r2SCAN on r2SCAN+rVV10 geometries predicts that a surface Cu atom (bonded to 8 Cu, and to C of the adsorbate; 0.1 Å above the adsorbate-free surface's top heavy atom; one of 3 alike) beside intact adsorbed Ru(EtCp)2 on clean Cu(100) surface (adsorbed at an areal density of 0.99/nm²) (remark: partly dissociated, with a bond stretched by over 18%) has a Bader charge of Cu (ground state) of 0.13 e, a Bader charge of Cu (with the core hole, counting its charge) of 0.61 e and a range of the initial-state Cu 2p3/2 shifts over the like atoms (highest less lowest) of 0.18 eV.